Computed values

| compound | symmetry | case | theory | result | measured |
|---|---|---|---|---|---|
| LiFe6Ge3Si | R3m | uniaxial strain ε = -2.4% along [0001] | DFT-PBE | average lateral strain 0.471 % | - |
| WSTe | P-3m1 | - | optB88-vdW | atomic volume 22.4 Å^3/atom | - |
| CaCuFe4O8 | R3m | - | PET-OMat-S (machine-learned potential) | elastic modulus C44 49.28 GPa; polycrystalline Poisson's ratio ν (Hill average) 0.313; speed of sound (longitudinal, polycrystalline) 6.746 km/s; transverse elastic wave velocity in the polycrystal 3.521 km/s; Debye temperature from elastic constants 517.1 K | - |
| KLaHf2O6 | I-42m | - | r2SCAN+D3(BJ) | calculated Eg^dir 4.678 eV | - |
| WMoS2Se2 | P3m1 | uniaxial strain ε = +1% along [11-20] | PBE+D3(BJ) | cell length a 3.217 Å; length of lattice vector c 24.82 Å; mass per unit volume 7.448 g cm⁻³; average nearest-neighbor distance ⟨dNN⟩ 2.456 Å; d_min(Mo–first shell) 2.403 Å; distance from molybdenum to the furthest atom in its first coordination sphere 2.528 Å | - |
| zinc blende cadmium(II) telluride | - | (001) in-plane biaxial strain of -3%, no out-of-plane cell relaxation | PBE0 | calculated Eg^dir 2.242 eV | unstrained CdTe (sphalerite, F-43m): band gap = 1.5 eV (at Γ) |
| Lu3Al5VO14 | P321 | - | PBE+U | calculated k-mesh bandgap (can be wider than the actual bandgap, values under 0.1 eV given as 0) 1.62 eV | - |
| CsYCrO4 | Pbcm | - | PBE+U | maximum spin magnetic moment on a single atom 2.110 μB | - |